Calculated properties

We ran DFT (LDA) on NbRu3O8 in Cmmm and found that its average DOS within approximately ±0.4 eV of the Fermi level is 0.547 states/eV per atom.
When Ga2FeTe4 in P-42m (at 1.5 GPa) is calculated with DFT (PBE) (remark: doubtful), the average DOS within approximately ±0.4 eV of the Fermi level is 0.357 states/eV per atom.
We ran PBEsol+D3 on ordered Ba0.75Ca0.25Si2 in Cmmm and found that its average DOS within approximately ±0.4 eV of the Fermi level is 0.495 states/eV per atom.
We ran DFT (LDA) on ReWS2Se2 in Pm (+3% biaxial strain in the (001) plane) and found that its average DOS within approximately ±0.4 eV of the Fermi level is 0.419 states/eV per atom, its strain-induced change in total energy is 17.44 meV/atom and its average in-plane stress (tensile positive) is 5.113 GPa.
We ran DFT (LDA) on AgCo in Amm2 and found that its average DOS within approximately ±0.4 eV of the Fermi level is 1.272 states/eV per atom, its spin polarisation in the vicinity of the Fermi level is -73.80 % and its maximum local spin moment is 1.722 μ_B.
We ran DFT (LDA) on Ti2ZrHfSe8 in P2/m and found that its average DOS within approximately ±0.4 eV of the Fermi level is 0.262 states/eV per atom.
We ran PBE+rVV10L on Al2B4N3Sb3 in P3m1 and found that its average DOS within approximately ±0.4 eV of the Fermi level is 0.257 states/eV per atom.
We ran DFT (r2SCAN) on Sn4Cu3Au in Pmma (-1% biaxial strain in the (001) plane) and found that its average DOS within approximately ±0.4 eV of the Fermi level is 0.320 states/eV per atom, its strain-induced change in total energy is 2.009 meV/atom and its average in-plane stress (tensile positive) is -1.380 GPa.
We ran DFT (PBE) on HfTaO4 in I41/a (remark: doubtful) and found that its average DOS within approximately ±0.4 eV of the Fermi level is 0.594 states/eV per atom.
We ran rSCAN on W2NbVS8 in Pmm2 (remark: doubtful) and found that its average DOS within approximately ±0.4 eV of the Fermi level is 0.415 states/eV per atom.
When NiCo3Si8 in Pm-3m (at 8 GPa) is calculated with DFT (r2SCAN), the average DOS within approximately ±0.4 eV of the Fermi level is 0.266 states/eV per atom.
When ReNb2TaS8 in P2/m is calculated with optB88-vdW, the average DOS within approximately ±0.4 eV of the Fermi level is 0.515 states/eV per atom.